r²SCAN gives Y4Rh3Au in P4/mmm, tetragonal an ε″ (interband, 0.5 eV) of 59, an ε″ (interband, 0.75 eV) of 40, an ε″ (interband, 1 eV) of 31, an ε″ (interband, 1.25 eV) of 19, an ε″ (interband, 1.5 eV) of 15 and an ε″ (interband, 2 eV) of 7.6. r²SCAN+rVV10 shifted to the HSE06 gap predicts that Ra(H2PO2)2 in Ccce has a long-wavelength index of refraction of 1.64, a high-frequency dielectric constant ε∞ of 2.70, a n(589 nm) of 1.66, a birefringence Δn at long wavelengths of 0.014, a Δn at 589 nm of 0.014 and a νd of 58.